{"formula": "Si dangling bond (backed by three O) with added H near the interface of SiO2 on Si(001) under 1.5% biaxial compression", "case": "z = 3.3 Å into amorphous SiO2, with z = 0 at interface 2", "xc": "r2SCAN meta-GGA", "remark": "one site in one model; shallow levels aren't counted; a lower structure may be missing", "single stable charge state over the full range of EF in the Si gap [e]": 0.00}